DFT results

[r²SCAN] tetragonal CoNi4Pt3 (P4/mmm): total magnetic moment per atom = 0.78 μB per atom
[r²SCAN] ScTi4Zn5 (P4/mmm): total magnetic moment per atom = 0.00 μB per atom
[r²SCAN+U] monoclinic TlNiCo3O8 (C2/m): total magnetic moment per atom = 0.00 μB per atom
[r²SCAN+U] monoclinic LaMgMnSnO6 (Pc): total magnetic moment per atom = 0.00 μB per atom
[r²SCAN] Ca2RuNbO6 (P21/m): total magnetic moment per atom = 0.10 μB per atom
[r²SCAN+rVV10] monoclinic CrSnSe3 (P2_1/m): total magnetic moment per atom = 0.00 μB per atom
[r²SCAN+rVV10] triclinic C12H8CuN4O2 (P-1): total magnetic moment per atom = 0.04 μB per atom
[r²SCAN] monoclinic CaNi3As2 (C2/m): total magnetic moment per atom = 0.00 μB per atom
[r²SCAN+rVV10] K2AgRuBr6 (R-3m): total magnetic moment per atom = 0.00 μB per atom
[r²SCAN+U] monoclinic TlUBr4 (C2/c): total magnetic moment per atom = 0.50 μB per atom
[r²SCAN] CrMn2Ir5 (Pbam): total magnetic moment per atom = 0.28 μB per atom
[r²SCAN+rVV10] monoclinic C4H6CuN6S2 (P2_1/c): total magnetic moment per atom = 0.00 μB per atom
[r²SCAN] orthorhombic NbNiRhIr (Pmmm): total magnetic moment per atom = 0.17 μB per atom
[r²SCAN] hexagonal Ti6MnP2 (P-62m): total magnetic moment per atom = 0.36 μB per atom
[r²SCAN] tetragonal ordered BaRh2Sb1.5As0.5 (P-4m2): total magnetic moment per atom = 0.07 μB per atom
[r²SCAN] monoclinic K2ScUS4 (P2/m): total magnetic moment per atom = 0.38 μB per atom
[r²SCAN] orthorhombic Mn2TeSe2 (Immm): total magnetic moment per atom = 1.60 μB per atom
[r²SCAN] Fe3PtAl4 (P4/mmm): total magnetic moment per atom = 0.33 μB per atom
[r²SCAN] orthorhombic VCr3 (Immm): total magnetic moment per atom = 0.00 μB per atom
[r²SCAN] orthorhombic ScFe2C2 (Fddd): total magnetic moment per atom = 0.10 μB per atom
[r²SCAN] tetragonal GdBiV2O8 (I-4m2): total magnetic moment per atom = 0.58 μB per atom
[r²SCAN] Y2FeCoGe4 (Amm2): total magnetic moment per atom = 0.00 μB per atom
[r²SCAN] Sc6MgZr3 (P21/m): total magnetic moment per atom = 0.04 μB per atom
[r²SCAN] cubic VMnIrAl (F-43m): total magnetic moment per atom = 0.00 μB per atom
[r²SCAN+U+rVV10] monoclinic MnScCl6 (C2): total magnetic moment per atom = 0.50 μB per atom
[r²SCAN] tetragonal FeRh3Al4 (P4/mmm): total magnetic moment per atom = 0.07 μB per atom
[r²SCAN] cubic V6CrGe (Pm-3): total magnetic moment per atom = 0.01 μB per atom
[r²SCAN+U] monoclinic Na4NiRuO6 (C2): total magnetic moment per atom = 0.00 μB per atom
[r²SCAN] monoclinic Sc2Fe2Ge2C (C2/m): total magnetic moment per atom = 0.00 μB per atom
[r²SCAN+U] triclinic MgCrSF5 (P1): total magnetic moment per atom = 0.00 μB per atom
[r²SCAN] tetragonal FePd5Au2 (I4/mmm): total magnetic moment per atom = 0.58 μB per atom
[r²SCAN] monoclinic Ba2RuO2Se2 (C2/m): total magnetic moment per atom = 0.00 μB per atom